DFT results

## SnSi5 [P3m1]
rSCAN results
remark: doubtful: it includes the strain energy of another functional's geometry
enthalpy of formation: 0.11 eV per atom

## anatase HfO2
PBEsol0 results
calculated energy band gap: 6.81 eV
lab value: HfO2 (monoclinic, P21/c): band gap = 5.8 eV

## hcp Pd [P63/mmc], started as hcp
EAM (force field) results
bulk modulus K: 192 GPa
lab value: Pd (Fm-3m): bulk modulus = 180.8 GPa (300 K)

## AgInBi [Imm2], +2% uniaxial strain along [010], other dimensions held
r2SCAN+rVV10 results
density of states within about 0.2 eV of the Fermi energy: 0.405 states/eV per atom
avg. Fermi velocity v_F: 10.06 10⁵ m/s

## InScLa2O6 [Fm-3m]
LAK results
volume per atom: 14.2 Å³ per atom

## Cs2ClBr [P4/mmm]
DFT-LDA results
calculated energy band gap: 4.78 eV

## HfFe2BaO6 [R3], (0001) in-plane biaxial strain of -3.6%
GGA-PBEsol results
maximum atom-resolved spin moment: 3.595 μB
E_strain: 31.47 meV per atom
⟨σ_∥⟩ (tension positive): -11.81 GPa

## ScFeS3 [Pm-3m]
AM05 results
remark: doubtful
magnetic moment per atom: 0.51 Bohr magnetons per atom

## WHfN2 [P-6m2], ordering with P-6m2 symmetry, 25% of pairs unlike
GGA-PBEsol results
density of states within about 0.4 eV of the Fermi energy: 0.177 states/eV per atom

## TlGaBi2 [P4/mmm], at 1.5 GPa
GGA-PBE results
a-axis length: 4.790 Å
unit-cell parameter c: 4.983 Å
density ρ: 10.05 g/cm3
average nearest-neighbor distance: 3.387 Å
shortest center-to-vertex distance in the Tl coordination polyhedron: 3.387 Å
longest Tl bond length in the first coordination shell: 3.456 Å

## PbCoAg2 [Fm-3m]
EAM (force field) results
remark: not the ground state
single-crystal elastic constant C11: 94.46 GPa
single-crystal elastic constant C12: 97.20 GPa
single-crystal elastic constant C44: 24.62 GPa

## PbSiCSn [R3m], in the GeSiCSn lattice
r2SCAN+rVV10 results
calculated energy band gap: 0.00 eV

## rock-salt LiCl [Fm-3m]
PBE+D4 results
remark: doubtful
hole eff. mass (directional harmonic avg.): 1.159 mₑ

## MoW3Se2Te6 [Pm]
r2SCAN+D3(BJ) results
enthalpy of formation: -0.25 eV per atom

## AlGaB2P4 [Imm2]
rev-vdW-DF2 results
density ρ: 2.501 g/cm3
average nearest-neighbor distance: 2.097 Å
a-axis length: 3.634 Å
length of lattice vector b: 14.05 Å
unit-cell parameter c: 6.297 Å
mean distance between the phosphorus site and the 3 closest atoms: 2.099 Å

## MgCdZnO3 [P21], -3% biaxial strain in the (001) plane
r²SCAN results
volume per atom: 12.8 Å³ per atom

## SnNiAg2 [Fm-3m]
MACE-MPA-0 (machine-learned potential) results
lowest zone-centre optic mode frequency (negative when imaginary): 75.34 cm^-1

## Hg2PbS2Se [I-4m2]
GGA-PBEsol results
electron effective mass m*: 0.28 mₑ

## PbIn4Te3 [I4/mcm]
PET-OMAD-S (machine-learned potential) results
single-crystal elastic constant C44: 15.46 GPa
Voigt-Reuss-Hill Poisson ratio ν_VRH: 0.308
v_L (polycrystal): 2.642 km/s
isotropic aggregate V_S: 1.392 km/s
Debye temperature (elastic): 150.3 K

## BaCoO2 [P3121]
GGA-PBEsol results
magnetic moment per atom: 0.75 Bohr magnetons per atom

## Pb7S6Se [C2/m], +2% [001] uniaxial strain, lateral dimensions fixed
mBJ results
hole eff. mass (directional harmonic avg.): 0.201 mₑ

## PbSiP2 [R3m]
PBE+D3(BJ) results
remark: doubtful: the gap is so narrow that the bands may be crossed or inverted
calculated energy band gap: 0.12 eV

## SnGeBi4Te8 [C2/m], -1.5% biaxial strain in the (001) plane
GGA-PBE results
a-axis length: 26.89 Å
length of lattice vector b: 4.343 Å
unit-cell parameter c: 7.792 Å
density ρ: 7.522 g/cm3
average nearest-neighbor distance: 3.052 Å
shortest center-to-vertex distance in the Te coordination polyhedron: 3.000 Å

## RuMoWTiO8 [Pm]
GGA-PBEsol results
mean distance between the ruthenium site and the 6 closest atoms: 2.011 Å